DFT results

Compound; Symmetry; System; Theory; Remark; Result
ZrTi4NbN6 (zirconium titanium niobium nitride); P3m1; neutral N vacancy (V_N) (site 3 of 6), simulation box of 48 atoms; r2SCAN+SOC; doubtful: the cells may differ in a second way, such as a distortion that only some of them made, so their differences needn't come from the stated change; density of states within about 0.4 eV of the Fermi level 0.398 states/eV per atom
Ti6AuAs2 (titanium gold arsenide); P-62m; -; GGA-PBEsol; -; "density of states within about 0.2 eV of the Fermi level 0.703 states/eV per atom; shear modulus (Hill average) 74.05 GPa; Young's modulus (Hill average) 190.5 GPa; elastic constant C11 254.0 GPa; elastic constant C12 111.3 GPa; elastic constant C13 104.0 GPa"
beta-CuCNS; R3m; In incorporated on the Cu sublattice (In_Cu), 1 of 8 replaced; SCAN+rVV10; doubtful: it includes the strain energy of another functional's geometry; substitution energy 0.8 eV
TaPd; P4/nmm; Cd substituting for Pd, 1 in 16; r2SCAN+rVV10; -; density of states within about 0.4 eV of the Fermi level 0.619 states/eV per atom